Calculated properties

1. cubic yttrium(III) oxide, N–Si defect pair (N_O–Si_Y), charge +2, C1 symmetry: RPBE at r2SCAN's lattice mean separation of the defect's silicon atom from 3 neighbouring oxygen atoms 1.691 Å, bond length r(N–O) in the defect centre 1.613 Å